Simulation summary

With detailed balance with unit sticking on rev-vdW-DF2, we obtain for Al(CH3CH(CH2)CH3)2F adsorbed on Al-terminated NiAl(100) (remark: this method missed its lab check on binding energies; some starts fell apart, so it may be short-lived) a log10(k_des/s⁻¹) at 200 °C of -6.9, a log10(k_des/s⁻¹) at 300 °C of -2.4 and a log10(k_des/s⁻¹) at 400 °C of 0.7. With detailed balance with unit sticking on r2SCAN+rVV10//rev-vdW-DF2, we obtain for AlH2Cl/D0_23-ZrAl3(110) (Al-terminated) (remark: the same calculation in rev-vdW-DF2 missed its lab check on binding energies) a log10(k_des/s⁻¹) at 200 °C of -7.8, a log10(k_des/s⁻¹) at 300 °C of -3.5 and a log10(k_des/s⁻¹) at 400 °C of -0.6. With detailed balance with unit sticking on rev-vdW-DF2, we obtain for Al(CH2CHCH2)(N(CH3)2)2 adsorbed on the Al-terminated (10-11) facet of Ni2Al3 (remark: this method missed its lab check on binding energies) a log10(k_des/s⁻¹) at 200 °C of -14.1, a log10(k_des/s⁻¹) at 300 °C of -7.8 and a log10(k_des/s⁻¹) at 400 °C of -3.4. Calculations on RuCl4 adsorbed on the Al/Ru-terminated RuAl(110) surface with detailed balance with unit sticking on rev-vdW-DF2 (remark: this method missed its lab check on binding energies) yield a log10(k_des/s⁻¹) at 200 °C of -43.6, a log10(k_des/s⁻¹) at 300 °C of -32.8 and a log10(k_des/s⁻¹) at 400 °C of -25.3. With detailed balance with unit sticking on r2SCAN+rVV10//rev-vdW-DF2, we obtain for CH2CHCHCCH2 adsorbed on Al/Cu-terminated η2-CuAl(001) (axes b < c < a) (remark: the same calculation in rev-vdW-DF2 missed its lab check on binding energies) a log10(k_des/s⁻¹) at 200 °C of -8.2, a log10(k_des/s⁻¹) at 300 °C of -3.4 and a log10(k_des/s⁻¹) at 400 °C of -0.1.